DFT results

r2SCAN meta-GGA gives the germanium–germanium complex (Ge_Al–Ge_Al) in α-Al2O3 in R-3c (global-minimum configuration found for each charge state) (remark: not checked against measurements) an algebraically smallest eigenvalue of P_ij, the elastic dipole tensor, in the 0 charge state (positive if the crystal expands) of 16.5 eV, a middle principal value of the elastic dipole tensor P_ij at q = 0 (positive = expands the crystal) of 23.2 eV and a largest principal value of the elastic dipole tensor in charge state 0 (positive for lattice expansion) of 23.2 eV. HSE06 on r2SCAN geometries gives an O atom (bonded to 2 In and 2 Zn; 3.29 Å from the defect) at an O vacancy holding two H (charge +2; as one H on metal and a hydroxyl; the missing O was bonded to 2 In and 1 Zn; nearest metals In at 1.8 Å, Zn at 2.5 Å, Zn at 2.7 Å, In at 2.8 Å and Zn at 3.2 Å) in a-In–Ga–Zn–O with cation ratio In:Ga:Zn = 2:1:2 (remark: such values missed their lab check; a learned potential made the glass; the structure isn't a minimum in HSE06; includes a lasting rearrangement of the glass; the sign means little, as η is near 1) a ¹⁷O quadrupole coupling C_Q (eQV_zz/h) of -3.01 MHz. r2SCAN-D4/SMD//B3LYP-D4 predicts that the aqueous cleavage of the Si-C bond of Si(OH)3-CF3 (a cluster model of a low-k film, as made or after a plasma) by OH⁻ (3 further explicit waters, etchant at 1 mol/L, associative path) (remark: this method missed its lab check) has a largest free energy barrier at 25 °C measured from the reactants or any preceding minimum of 48.0 kJ/mol and a log10 of the per-bond transition state theory rate in s⁻¹ at 25 °C in 1 M etchant of 4.4. PBE0-D4//rev-vdW-DF2 predicts that the sublimation Sr2(C9H19N4)4(s) → Sr2(C9H19N4)4(g) (C9H19N4 has SMILES CC(=CC(C)=NN(C)C)[N-]N(C)C) (P21/c phase, molecular solid, 2 formula units in each primitive cell) (remark: the same calculation in rev-vdW-DF2 missed its lab check on differences between like compounds) has a static-lattice sublimation energy of 190.0 kJ/mol, an enthalpy of sublimation at 298 K, estimated as the static sublimation energy minus 2RT of 185.1 kJ/mol and a D4 dispersion correction to the static sublimation energy of 222.6 kJ/mol. ωB97X-D3(BJ) gives B(CH3)3 + GeH2 → CH3B(CH3)GeH2CH3 (insertion, gas phase) a singlet TS entropy with respect to the isolated reactants (step 2 of 2, 298 K, 1 bar) of -180.4 J/(mol K) and a zero-point correction to the barrier measured from the separated reactants for step 2 of 2 on the singlet pathway of 15.7 kJ/mol. RPBE//rev-vdW-DF2 gives Cl abstraction by adsorbed Al(N(CH3)2)2 from CuCl* on Al/Cu-terminated η2-CuAl(001) (lattice axes ordered b < c < a), forming Al(N(CH3)2)2Cl* and Cu* (remark: this method puts whole depositions too far uphill) a reaction energy with each species adsorbed separately of 0.07 eV. r2SCAN meta-GGA gives a recoiling N atom in Si2N2O (sinoite structure, axes c < b < a, bonded to 3 Si, 200-atom cell at 0 K, kicked along [-0.82 0.89 1], 38° from pointing at a bonded neighbour, on a line that passes 1.0 Å from the O atom 2.5 Å ahead, one trajectory after a recoil of 20.6 eV) (remark: not checked against measurements) an E_stored (relaxed defect configuration) of 10.49 eV. DD-PBE0 on HSE06 geometries predicts that C on O's site next to Ca on Hf's site in monoclinic HfO2 in P21/c (charge 0, spin 1, on the O site with 3 Hf at a mean 2.08 Å, about C1 symmetry, nucleus: Ca with 6 O at 2.16 to 2.36 Å and 1 C at 2.42 Å, part of the defect, 2.42 Å from the atom with the most spin) has a quadrupole coupling constant e²qQ/h of ⁴³Ca of -2.82 MHz and a N↑ − N↓ in the atom's Voronoi cell of 0.040 electrons. r2SCAN meta-GGA gives an In atom (with a share of the trapped electrons; neighbours O at 2.10, 2.16, 2.16 and 2.58 Å; nearest metal In at 2.75 Å; 3.05 Å from the defect) at interstitial H (charge -1; as a hydroxyl; nearest metals In at 2.6 Å, In at 2.7 Å, In at 2.7 Å, In at 2.9 Å and In at 2.9 Å) in amorphous form of In2O3 (remark: such values missed their lab check, which had only other elements; a learned potential made the glass; metals trap two of the electrons, and in HSE06 such forms are almost never as stable as charge +1; includes a lasting rearrangement of the glass) a ¹¹⁵In quadrupolar coupling constant C_Q of -267 MHz and an asymmetry parameter η of the electric field gradient tensor of 0.45. r2SCAN meta-GGA predicts that an In atom (neighbours O at 2.09, 2.17, 2.25, 2.26 and 2.50 Å; nearest metal Zn at 3.22 Å; 2.15 Å from the defect) with the most spin in its sphere at an O vacancy with one H 4.1 Å away (charge 0; as H on metal; the missing O was bonded to 2 In, 1 Ga and 1 Zn; the metals nearest to the vacant site are In at 1.9 Å, In at 2.1 Å, Zn at 2.2 Å, Ga at 3.3 Å and Ga at 3.4 Å) in amorphous InGaZnO4 (remark: not checked against measurements; a learned potential made the glass; it may ionize in a larger cell; this method's Ga and In couplings were 30 to 70% too small in two measured radicals; the isotropic part lacks core polarization; this form is never the stable one in HSE06) has a ¹¹⁵In hyperfine tensor average (A_xx + A_yy + A_zz)/3 of 3571 MHz, a smallest-magnitude principal value of the ¹¹⁵In hyperfine tensor of 3493 MHz, an intermediate-magnitude principal value of the ¹¹⁵In hyperfine tensor of 3494 MHz and an A_max(¹¹⁵In) (hyperfine principal value of largest magnitude) of 3725 MHz. RPBE//rev-vdW-DF2 predicts that the Cl-loss step SiBrCl2* → SiBrCl* + Cl* on the ScSi(010) slab (Sc/Si-terminated, bulk cell edges c < a < b) (remark: not checked against measurements) has a reaction energy with each species adsorbed separately of -1.16 eV. r2SCAN on r2SCAN+rVV10 geometries gives a free-standing TiO2(110) thin film (rutile, P42/mnm, 6 cation layers) ((2×1) surface supercell, unpassivated, 2 In_Ti + 1 V_O per 38 Å², dopants in the top cation layer) (remark: not checked against measurements) a solution energy (taking up bixbyite In2O3 and giving off rutile TiO2) of 0.892 eV per In and a change in the vacuum level difference across the slab relative to the undoped slab (surface closer to the dopants minus surface farther away) of -0.47 eV.